First-principles data

r2SCAN+rVV10 predicts that Cs$_{3}$LaPu$_{2}$S$_{6}$ [C2/m] has a Cs 5p orbital occupancy per atom of 5.9, an occupied Cs 5p band center relative to the valence band maximum of -9.26 eV, a La 5d orbital occupancy per atom of 1.7, a La 4f orbital occupancy per atom of 0.2, an occupied La 4f band center relative to the valence band maximum of -2.15 eV and a Pu 6d orbital occupancy per atom of 2.0. r2SCAN+rVV10 shifted to the HSE06 gap gives CsYCd2Br8 [C2/m] a threshold energy for direct absorption of 1 per micrometer of 4.24 eV, a calculated absorption threshold measured from the band-gap energy of 0.28 eV, a threshold energy for direct absorption of 10 per micrometer of 4.91 eV, a direct contribution to the absorption coefficient at 589 nm of 0.00 per μm and an ideal PCE at 0.5 μm absorber thickness (direct transitions only) of 0.0 %. r2SCAN gives Y$_{9}$Mg$_{5}$Pt$_{4}$ [P4/mmm] a hyperbolic spectral bandwidth Δ(ħω) of 0.00 eV and an average interband ε₂ between 800 and 2500 nm of 37. r2SCAN shifted to the HSE06 gap predicts that RbBaAlF6 [P-31c] has a long-wavelength refractive index of 1.45, an ε$_{∞}$ of 2.11, a 589 nm refractive index of 1.46, a zero-frequency electronic birefringence Δn(0) of 0.013, a Δn at 589 nm of 0.013 and a V-number of 110. r2SCAN gives Rb2TiW3O12 [C2] a CBM effective mass of 3.80 mₑ. r2SCAN+rVV10 predicts that Na$_{4}$Ge$_{2}$Se$_{5}$ [P-1] has a ΔE$_{f}$ of -0.95 eV atom⁻¹. r2SCAN gives La$_{3}$Ni$_{2}$In$_{3}$ [C2/m] a mean net atomic charge of La from Bader analysis of 1.25 e, a mean net atomic charge of Ni from Bader analysis of -0.81 e and a mean net atomic charge of In from Bader analysis of -0.71 e. HSE06 gives KMgP$_{3}$O$_{9}$ [R3] a calculated minimum direct energy gap of 7.55 eV and a calculated SOC-corrected band gap of 7.51 eV.